Computed values

According to DFT (PBEsol), a neutral F interstitial in RuAgBi2O6 in R3 (30-atom cell) (remark: doubtful: the moment doesn't fit the electron count, so bands are partly filled on this k-mesh) has a density of states within about 0.4 eV of the Fermi energy of 0.454 states/eV per atom, a spin polarisation of the electronic states near the Fermi level of -0.91 %, a total spin magnetic moment of the cell of 2.62 μ_B and a highest spin moment of any atom of 0.561 μ_B.

According to hybrid DFT (HSE06), a neutral tin monovacancy (site 1 of 3) in La₂Pt₃AgSn₄ in P4̄m2 (30-atom host supercell) has a density of states within about 0.4 eV of the Fermi energy of 0.400 states/eV per atom.

According to hybrid DFT (HSE06), BaAgBi in P-6m2 (remark: doubtful) has a density of states within about 0.4 eV of the Fermi energy of 0.072 states/eV per atom.

At the OFR2 level, ScNiZn₄ in Pmma shows a density of states within about 0.4 eV of the Fermi energy of 0.484 states/eV per atom.

According to hybrid DFT (HSE06), SnSi₃CGe₃ in Pmm2 has a density of states within about 0.4 eV of the Fermi energy of 0.094 states/eV per atom.

According to mBEEF, a neutral zinc monovacancy in HfNbZn₂ in P4/mmm (32-atom host supercell) has a density of states within about 0.4 eV of the Fermi energy of 0.665 states/eV per atom.

According to rev-vdW-DF2, titanium incorporated on the tantalum sublattice (site 2 of 4) in Ta₇Mo in P2/m (1 out of 28) has a density of states within about 0.4 eV of the Fermi energy of 1.241 states/eV per atom.

At the DFT (LDA) level, Se substituting for S (site 4 of 4) in Sc5S7 in C2/m (1 in 21) shows a density of states within about 0.4 eV of the Fermi energy of 0.275 states/eV per atom.

According to DFT (r2SCAN), neutral boron in an interstitial position in BaSrCa₂Pt in P4/mmm (30-atom host supercell) has a density of states within about 0.4 eV of the Fermi energy of 0.774 states/eV per atom.

At the WC level, a neutral indium monovacancy in Zr₃Au₂In in P4/mmm (24-atom host supercell) shows a density of states within about 0.4 eV of the Fermi energy of 1.030 states/eV per atom.

According to optPBE-vdW, lead incorporated on the magnesium sublattice in antiperovskite MgCo₃C (1 out of 8) (remark: doubtful) has a density of states within about 0.4 eV of the Fermi energy of 0.893 states/eV per atom and a total spin magnetic moment of the cell of 6.477 μ_B.

According to DFT (r2SCAN), a neutral copper monovacancy (site 1 of 3) in CoCu₇ in I4/mmm (32-atom host supercell) has a density of states within about 0.4 eV of the Fermi energy of 0.382 states/eV per atom, a total spin magnetic moment of the cell of 0.073 μ_B and a highest spin moment of any atom of 1.881 μ_B.

According to r2SCAN+SOC, TiTaGe in P31m has a density of states within about 0.4 eV of the Fermi energy of 0.730 states/eV per atom.

According to DFT (LDA), iron incorporated on the nickel sublattice in B20 NiSi (1 out of 16) (remark: doubtful: the average over energy may be far from the value at the Fermi level itself, and can even change the other way) has a density of states within about 0.4 eV of the Fermi energy of 0.353 states/eV per atom.

At the r2SCAN+rVV10 level, a neutral oxygen self-interstitial in LaY₂InO in P4/mmm (30-atom host supercell) shows a density of states within about 0.4 eV of the Fermi energy of 0.575 states/eV per atom.

According to rMS-RPBEl, Y6As5S in C2/m has a density of states within about 0.4 eV of the Fermi energy of 0.169 states/eV per atom.

According to DFT (LDA), phosphorus incorporated on the nitrogen sublattice in Ca₃ZnN in Pm3̄m (1 out of 8) has a density of states within about 0.4 eV of the Fermi energy of 0.685 states/eV per atom.

At the mBEEF level, W substituting for Hf (next to 2 C and 1 N) in Hf4CN in Cmmm (1 in 16) shows a density of states within about 0.4 eV of the Fermi energy of 0.434 states/eV per atom.

At the DFT (PBEsol) level, La₂HfZrPt₂ in Ibam shows a density of states within about 0.4 eV of the Fermi energy of 0.869 states/eV per atom, a Hill shear modulus of 22.83 GPa, an E_VRH of 63.46 GPa, a Poisson's ratio (Hill) of 0.390, a vL (polycrystal) of 3.483 km s⁻¹ and a transverse elastic wave velocity in the polycrystal of 1.480 km s⁻¹.

According to DFT (PBEsol), a neutral platinum-on-copper antisite defect in MoPt₉Cu₂ in P4/mmm (48-atom host supercell) has a density of states within about 0.4 eV of the Fermi energy of 0.993 states/eV per atom.

According to DFT (r2SCAN), Na substituting for Si in Zr2Si in I4/mcm (6.25% Na) has a density of states within about 0.4 eV of the Fermi energy of 0.555 states/eV per atom.

At the HSEsol level, lanthanum incorporated on the strontium sublattice in SrAgCu₂Sb₂ in P3̄m1 (1 out of 4) shows a density of states within about 0.4 eV of the Fermi energy of 0.307 states/eV per atom.

According to DFT (r2SCAN), tin incorporated on the aluminum sublattice (next to 6 Al, 3 Ta and 3 Zr) in Zr₃Ta₃Al₂C₄ in P3m1 (1 out of 6) has a density of states within about 0.4 eV of the Fermi energy of 0.298 states/eV per atom.

According to HISS, bismuth incorporated on the tin sublattice in LaPt₃Sn in P2 (1 out of 6) has a density of states within about 0.4 eV of the Fermi energy of 0.335 states/eV per atom.

According to HSE03, Sr₇CaRu₄Ga₄ in R3m has a density of states within about 0.4 eV of the Fermi energy of 0.603 states/eV per atom and a mixing enthalpy with respect to R3m Sr₂RuGa and R3m Ca₂RuGa of 0.441 meV per atom.

According to DFT (PBEsol), tungsten incorporated on the molybdenum sublattice in MoCu₂Al₆ in P3̄m1 (1 out of 4) has a density of states within about 0.4 eV of the Fermi energy of 0.430 states/eV per atom.

At the DFT (PBEsol) level, a neutral aluminum monovacancy in Co₇Al in Fm3̄m (32-atom host supercell) shows a density of states within about 0.4 eV of the Fermi energy of 1.351 states/eV per atom, a spin polarisation of the electronic states near the Fermi level of -54.22 %, a total spin magnetic moment of the cell of 40.41 μ_B and a highest spin moment of any atom of 1.608 μ_B.

According to rev-vdW-DF2, PtTa2Te6 in P-1 has a density of states within about 0.4 eV of the Fermi energy of 0.480 states/eV per atom.

According to r2SCAN+rVV10, a neutral ruthenium monovacancy (site 2 of 5) in CrRu₅ in Cm (36-atom host supercell) has a density of states within about 0.4 eV of the Fermi energy of 0.906 states/eV per atom.

According to DFT (r2SCAN), Sc₂BiO₂ in I4/mmm has a density of states within about 0.4 eV of the Fermi energy of 0.118 states/eV per atom.

At the DFT (PBEsol) level, NiCo3 in Pm-3m shows a density of states within about 0.4 eV of the Fermi energy of 1.022 states/eV per atom, a spin polarisation of the electronic states near the Fermi level of -68.17 % and a highest spin moment of any atom of 1.725 μ_B.

At the N12 level, chlorine incorporated on the sulfur sublattice (4-fold site) in Nb₆SnS₈ in P3̄ (1 out of 24) shows a density of states within about 0.4 eV of the Fermi energy of 0.334 states/eV per atom.